First-principles data

HSE06 hybrid DFT predicts that an O vacancy near the interface of SiO2 on Si3N4 (model 2) (a-SiO$_2$ side, 5.4 Å from interface 1, site with 2 Si nearest neighbors) (remark: one site in one model; a metastable level; the carrier is trapped on other atoms nearby; its rebonding leaves an atom further out short of a bond; this method missed its lab check) has an ε(+2/+1) − E$_{VBM}$, a-Si$_3$N$_4$ of 0.76 eV, an E$_{CBM}$(a-Si$_3$N$_4$) − ε(+2/+1) of 3.68 eV, an ε(+2/+1) − E$_{VBM}$, a-SiO$_2$ of 3.44 eV and an E$_{CBM}$(a-SiO$_2$) − ε(+2/+1) of 4.03 eV.